DFT results

| crystal | symmetry | system | method | remark | result |
|---|---|---|---|---|---|
| Si-N bond-breaking reaction in wet etching of silicon nitride by aqueous F⁻ (cluster model Si(NHSiH3)2(NH2)-NHSiH3) | - | 3 extra explicit H2O, [etchant] = 1 M, associative pathway | ωB97M-V/SMD//B3LYP-D4 | this method missed its lab check | relative electronic energy of the pre-reactive complex (separated reactants set to zero) -41.9 kJ/mol; electronic energy of the first saddle point (Si–F bond formation) measured from the separated reactants -24.4 kJ/mol; electronic energy of INT1 (adduct) relative to the isolated reactants -44.2 kJ/mol; E_el(TS2, H transfer) − E_el(separated reactants) -4.8 kJ/mol; E_el(INT2, adduct) − E_el(separated reactants) -14.7 kJ/mol; electronic energy ΔE of the third TS (rupture of the Si–N bond) measured from the isolated reactants 1.8 kJ/mol |
| W(110)/a-SiO2/W(110) stack with 1.8 extra O atoms per nm² | - | O atom (bonded to 2 Si at 1.64 to 1.72 Å and 1 W at 2.46 Å; 2.5 Å into the amorphous SiO2 from the electrode's outer plane) in a stack | r²SCAN ΔSCF | atoms' shifts narrowly missed their lab check; one small model of the interface; the stack has a lower, rebuilt form; the oxide's binding energies are probably too high | Fermi-level-referenced O 1s binding energy (calibrated with one measured line) 531.95 eV |
| fluorine substituting for oxygen in amorphous indium gallium zinc oxide (In:Ga:Zn = 2:1:1) | - | at E_F = E_CBM, against ½F2 and ½O2 | HISS | a learned potential made the glass; not checked against measurements; the sites that gave a value needn't be typical; some sites trap no further electrons; some of its traps are shallow in r2SCAN, and may ionise in a larger cell | site-to-site variation (standard deviation) of ΔH_f for the defect with charge -1 1 eV |
| amorphous 10:1:1 indium-gallium-zinc oxide | - | In atom (bonded to 7 O at 2.07 to 2.50 Å), quenched sample no. 3, free of defects | r2SCAN | such values missed their lab check, which had only other elements; a learned potential made the glass | QCC C_Q for In-115 -235 MHz; EFG asymmetry parameter η 0.80 |
| amorphous InGaZnO4 cooled from the melt at 270 K/ps | - | In atom (with a share of the trapped electrons; neighbours O at 2.07, 2.30 and 2.56 Å; H at 2.07 Å; nearest metal In at 2.84 Å; 1.93 Å from the defect) at an O vacancy holding one H (charge -1; as H on metal; the missing O was bonded to 2 In and 1 Zn; nearest metals In at 1.9 Å, In at 2.0 Å, In at 2.6 Å, Ga at 3.2 Å and Ga at 3.3 Å) | LAK ΔSCF on r²SCAN geometries | not checked against measurements; a learned potential made the glass; metals trap two of the electrons, and in HSE06 such forms are almost never as stable as charge +1; includes a lasting rearrangement of the glass; without the cell's charged background, about 0.2 eV higher per unit of positive charge | E_B(In 3d) − ⟨E_B(In 3d, defect-free film)⟩ -0.16 eV |
| pentatitanium trisilicide (Ti5Si3) | #193 | vacancy-mediated migration of molybdenum, occupying the Ti lattice site, associated with a missing Ti atom | RPBE on r²SCAN geometries | the same calculation in r2SCAN missed its lab check; a lower path may be missing | activation energy of diffusion at a fixed vacancy concentration 2.86 eV |
| polar orthorhombic (Pca21) HfO2 with Ce on 18.8% of the cation sites | - | stress-free, one quasi-random Hf26Ce6O64 cell | PBEsol | - | cell parameter a 5.279 angstrom; b 5.106 angstrom; unit-cell parameter c 5.128 angstrom |
| the Σ17 (530)[001] symmetric tilt grain boundary in C11b MoSi2 | - | - | r2SCAN | not checked against measurements | separation work 3.18 J/m2 |
| amorphous 5:1:3 indium-gallium-zinc oxide | - | hydroxyl's O at an O vacancy holding two H (charge +2) | LAK on r²SCAN geometries | such values missed their lab check; a learned potential made the glass; some sites include a lasting rearrangement of the glass | average magnitude of C_Q = e²qQ/h for ¹⁷O across 4 sites 5.32 MHz; ¹⁷O C_Q magnitude (min of 4 sites) 4.74 MHz; largest absolute ¹⁷O quadrupole coupling constant C_Q among 4 sites 6.24 MHz; 1σ dispersion in the magnitude of C_Q (e²qQ/h) for ¹⁷O over 4 sites 0.72 MHz |
| alpha-quartz silicon(IV) oxide | #154 | complex of an aluminum-for-silicon substitution and a nitrogen-for-oxygen substitution (Al_Si–N_O), charge +1, spin 1/2, about C1 symmetry, nucleus: Si with 4 O at 1.59 to 1.65 Å, 4.19 Å from the atom with the most spin | PBEsol on HSE06 geometries | the isotropic part lacks core polarization | ²⁹Si isotropic hf coupling (A_xx + A_yy + A_zz)/3 -6.29 MHz; silicon-29 dipolar hyperfine coupling constant (A∥ − A_iso)/2 -0.71 MHz |
| layered hexagonal AlN (constrained planar) with 25% of the cations replaced by Y in complete columns along the c axis | - | Al36Y12N48 supercell, cell shape and volume relaxed to zero stress | r²SCAN+rVV10 | - | mean q_B(Al) 2.49 e; mean q_B(Y) 1.97 e; mean q_B(N) -2.36 e |
| atomic F adsorbed on amorphous Si2N2O with 1.7 NH2, 3.4 OH and 3.4 NH per nm² | - | adsorbate loading of 0.85 per nm² | r²SCAN+rVV10 | one small patch, and a learned potential made the glass; the surface is metastable, as it has a lower form; a bond of the surface opens | shortest bond from adsorbate F to surface Si 1.60 angstrom |
| ordered Hf0.5Zr0.5O2 | #7 | gold-for-hafnium substitution (Au_Hf), polar orthorhombic phase, Hf and Zr in alternate (001) planes, charge -1, atom: O with 1 Au at 2.00 Å, 1 Hf at 2.14 Å and 1 Zr at 2.18 Å, 2.0 Å from the defect | r2SCAN | - | net Bader charge on O in the ground state -1.13 e; O Bader charge variation ΔQ with respect to the perfect lattice 0.19 e |
| tetragonal ZrO2 in P42/nmc with Y at 6.25% and Ga at 6.25% of the cation sites and O vacancies at 3.12% of the O sites for charge neutrality | - | fully relaxed Zr28Y2Ga2O62 supercell, one special quasi-random structure | r²SCAN+rVV10 | not checked against measurements | shortest edge length of the pseudo-cubic unit cell 5.088 angstrom; pseudocubic lattice parameter b_pc, with a_pc ≤ b_pc ≤ c_pc 5.126 angstrom; longest pseudocubic lattice parameter 5.129 angstrom |
| N–O bond cleavage in adsorbed NO on Rh(111), leaving N* and O* | - | - | r²SCAN+rVV10//rev-vdW-DF2 | not checked against measurements; the slab's lower magnetic state isn't used | reaction energy with each species adsorbed separately -1.19 eV |
| bare Si(100) p(2×2) surface with tilted dimers | - | O atom (bonded to C, and to Si of the surface) of intact adsorbed acetic acid, coverage = 0.85/nm2 | PBEsol ΔSCF on r²SCAN+rVV10 geometries | - | O 1s binding energy (referenced to the vacuum level of the adsorbate-free surface, calibrated to one measured line) 536.22 eV |
| the reaction SiCl2(CH3)2* → SiCl2CH3* + CH3* on Ru(0001) | - | - | RPBE//rev-vdW-DF2 | the path may rise further; only an estimate, as no saddle converged; further bonds break past the saddle; the reactant is unbound in this method, so this means little | barrier height from the adsorbed reactant to the transition state 0.38 eV |
| the gas-phase dissociative electron attachment e⁻ + BMe2(SMe) → BMe(SMe)⁻ + CH3 | - | - | B2GP-PLYP-D3(BJ)//ωB97X-D3(BJ) | not checked against measurements | thermochemical reaction threshold ΔE(0 K) 3.84 eV |
| reaction of the silicon oxynitride model cluster SiF3-OSi(NH2)3 with HF and H3O⁺ in water to break the Si–O bond | - | reactants plus 3 explicit H2O, preformed etchant complex conc. 1 M, associative mechanism | ωB97M-V/SMD//B3LYP-D4 | this method missed its lab check | free energy of the pre-reaction complex with respect to the isolated reactants at 25 °C -21.8 kJ/mol; ΔG_TS1 referenced to the separate reactants (Si–F bond making and H transfer, T = 25 °C) -15.6 kJ/mol; G(first intermediate, adduct) − G(separated reactants) at 25 °C -64.7 kJ/mol; ΔG‡(TS2) with respect to the separated reactants for Si–O bond formation at 25 °C -41.6 kJ/mol; ΔG(IM2) relative to isolated reactants (adduct, T = 25 °C) -75.4 kJ/mol; G_rel of the 3rd intermediate (adduct, T = 25 °C, zero at isolated reactants) -43.6 kJ/mol |
| β-Si3N4 | P63/m | interstitial H, net spin 0 μB at charge +1 and 1 μB at charge 0, in a metastable form at charge +1 | HSE06 | one charge is never the lowest (negative U) | (+/0) charge transition level above the VBM 3.62 eV; (+/0) charge transition level below the CBM 2.15 eV |
| zinc blende ZnSe | #216 | tungsten-for-zinc substitution (W_Zn), best-case growth conditions for incorporation, μ_W = 0 eV and μ_Zn = -0.79 eV with the elemental standard states as zero | r²SCAN with HSE06 band edges | not checked against measurements | defect formation energy of the +2 charge state for E_F at the valence band edge 0.93 eV; defect formation energy of the +1 charge state for E_F at the valence band edge 2.19 eV; defect formation energy of the 0 charge state for E_F at the valence band edge 4.17 eV; defect formation energy of the -1 charge state for E_F at the valence band edge 7.14 eV; defect formation energy E^f for a mid-gap Fermi level 3.35 eV |
| reaction Ti(cyclo[CCHCHCHCHCH])(C6H6)* → Ti(C6H6)* + cyclo[CCHCHCHCHCH]* on Si-terminated C49-TiSi2(021) (axes a < c < b) | - | - | RPBE//rev-vdW-DF2 | - | barrier height from the adsorbed reactant to the transition state 0.27 eV |
| oxidation of the Ge–Si bond in the SiGe cluster model Ge(SiH3)2F-SiH3 by HO2⁻ in water | - | with 3 extra water molecules treated explicitly, 1 mol L⁻¹ etchant, oxidation via a multistep mechanism | r²SCAN-D4/SMD//B3LYP-D4 | this method missed its lab check; no saddle was found, so a constrained structure stands in for it | Gibbs free energy of the first transition state (Si-O bond formation) relative to the separated reactants at 25 °C 19.8 kJ/mol |
| gaseous ScH(OMe)2 | - | name: hydridodimethoxoscandium | ωB97X-D3(BJ) | - | vibrational zero-point energy 2.394 eV |
| CHCCH* → CHC* + CH* on Al-terminated RuAl(100) | - | - | optB88-vdW//rev-vdW-DF2 | not checked against measurements | reaction energy with each species adsorbed separately 1.10 eV |
| Bi (single atom) / free-standing pristine 1L 1T-PtS2 | - | - | rev-vdW-DF2 on r²SCAN+rVV10 geometries | not checked against measurements | through-sheet diffusion barrier from where the atom lands 2.64 eV |
| gas-phase dissociative electron attachment e⁻ + SiMe(NH2) → SiMe + NH2⁻ | - | - | B2GP-PLYP-D3(BJ)//ωB97X-D3(BJ) | not checked against measurements | thermochemical reaction threshold ΔE(0 K) 3.82 eV |
| Hf0.5Zr0.5O2, tetragonal, S.G. P42/nmc, 6.25% of cation sites occupied by Ge | - | epitaxial constraint: polar phase (001), biaxial strain 0%, orientation of lowest energy for this phase, 1 SQS, Hf15Zr15Ge2O64 | PBEsol | not checked against measurements; the tetragonal cell is distorted, and is tetragonal only on average | shortest edge length of the pseudo-cubic unit cell 5.014 angstrom; pseudocubic lattice parameter b_pc, with a_pc ≤ b_pc ≤ c_pc 5.057 angstrom; longest pseudocubic lattice parameter 5.267 angstrom |
| HCOO adsorbed on the Mo(110) surface with 2.3 preadsorbed Cp ligands per nm² | - | 1.75 nm² of surface per periodic cell | optB88-vdW//rev-vdW-DF2 | the same calculation in rev-vdW-DF2 missed its lab check on clean surfaces; the clean surface's cell may differ in width | change in adsorbate binding energy from the clean surface (positive = weakened, negative = strengthened) -0.11 eV |
| bare W(110) | - | reaction HfCp(NMe2)3 → Hf(C5H5)(NMe2)2* + NMe2* (HfCp(NMe2)3 = (cyclopentadienyl)tris(dimethylamido)hafnium) at a full inhibitor layer of 1,3-dimethylimidazol-2-ylidene (bound by IMe → C5H7N2* + ½ H2; 3.4 per nm²), 1.48 nm² cell | rev-vdW-DF2//r²SCAN+rVV10 | not checked against measurements; from a constrained structure, not a true saddle; the inhibitors move aside, over an unknown barrier | apparent barrier (transition state vs. separated reactants) 4.98 eV; surface reaction barrier starting from the adsorbed state 5.68 eV; transition-state energy difference between the inhibited and uninhibited surfaces (inhibited − uninhibited, each at its best site) 7.36 eV |
| monoclinic hafnium(IV) oxide | - | boron at an interstitial site (B_i), 0 charge state, S = 1/2, symmetry close to C1 | HSE06 | this charge is never the stable one | sum of B atomic spin populations 0.41 electrons; sum of Hf atomic spin populations 0.28 electrons; sum of O atomic spin populations 0.30 electrons |
| amorphous phosphosilicate with a 1:8 phosphorus-to-silicon atom ratio (represented by Si32P4O74) | - | reaction Si-O + HF → Si-F + H-O of one molecule with one Si-O bond, local geometry of one site selected for a low transition state: Si–O 1.6 Å, Si–O–Si 147°, 4 O nearest neighbours at the attacked Si, 2 Si at the leaving O | rev-vdW-DF2 on r²SCAN+rVV10 geometries | the same calculation in r2SCAN+rVV10 missed its lab check on reaction energies; the glass is a bond-switching model; the molecule splits at another bond first | ΔE_rxn (vs. free molecule + empty glass, negative = favourable) 0.20 eV |